Simulation summary

| formula | case | functional | remark | log10(k∞/cm³ molecule⁻¹ s⁻¹) at 100 °C | log10(k∞/cm³ molecule⁻¹ s⁻¹) at 200 °C | log10(k∞/cm³ molecule⁻¹ s⁻¹) at 300 °C | log10(k∞/cm³ molecule⁻¹ s⁻¹) at 400 °C |
|---|---|---|---|---|---|---|---|
| homogeneous gas reaction in which Ga(CH3)3 and Si2H6 swap ligands to yield GaH(CH3)2 and CH3SiH2SiH3 | - | transition-state theory with Eckart tunneling on ωB97M-V//ωB97X-D3(BJ) | not checked against measurements | -30.9 | -27.4 | -25.2 | -23.5 |
| the gas-phase reaction HF + cyclo[OSiH2OSiH2] → HOSiH2OSiH2F | second reactant: a molecular model of a siloxane ring of two Si; surface modeled: silica | transition-state theory with Eckart tunneling on ωB97M-V//ωB97X-D3(BJ) | not checked against measurements | -16.3 | -15.5 | -15.0 | -14.6 |